1. clean Cu(111) surface, reaction EtOH → C2H5O* + H* (by C-H scission; EtOH = ethanol), A = 0.88 nm² per cell: rev-vdW-DF2//r2SCAN+rVV10 (remark: not checked against measurements) ΔE, separated reactants → adsorbed products, annealed surface 0.48 eV